DFT results

compound; space group; theory; result
La2Ag4Al5; Immm; r2SCAN; "C44 38.5 GPa; C55 41.0 GPa; C66 51.7 GPa"
kingite (Al3(PO4)2F3·7H2O); -; r2SCAN+rVV10; "C44 37.7 GPa; C55 46.1 GPa; C66 21.7 GPa; C14 1.7 GPa; C15 -3.4 GPa; C16 1.3 GPa"
C26H32Cl2N4NiO2; P-1; r2SCAN+rVV10; "C11 24.6 GPa; C12 13.5 GPa; C13 9.7 GPa; C22 24.4 GPa; C23 15.5 GPa; C33 25.5 GPa"
Zr13Fe2; P-1; r2SCAN; "C45 1.8 GPa; C46 -1.3 GPa; C56 1.2 GPa"